formula & symmetry & theory & theoretical lowest direct bandgap [eV] \\
\hline
NaPuCl$_{6}$ & No. 162 & HSE06 & 2.20 \\